{"formula": "K2Sn2TeSe5", "sg": "P1", "xc": "hybrid DFT (HSE06)", "calculated smallest direct gap [eV]": 1.971}
{"formula": "GaN (gallium nitride)", "case": "+1% (10-10) biaxial strain", "xc": "hybrid DFT (HSE06)", "calculated smallest direct gap [eV]": 3.012, "observed": "unstrained GaN (2H, P63mc): band gap = 3.39 eV (300 K)"}